DFT results

ordered CdS0.8Se0.2(100) (I-4) (18.6 Å thick film) was studied in DFT-LDA (remark: doubtful: it includes the strain energy of another functional's geometry), where its surface energy equals 0.86 J/m2.
Within SevenNet-l3i5 (machine-learned potential), GaB2P3(100) (Imm2) (10.1 Å thick film) is found to have a surface energy of 0.96 J/m2.
Within DFT (PBEsol), Hf6AlN(11-20) (R-3) (12.4 Å thick film) is found to have a surface energy of 2.15 J/m2.
Within r2SCAN meta-GGA, α-Cu3V2O8(001) (P-1) (12.1 Å thick film) is found to have a surface energy of 0.60 J/m2.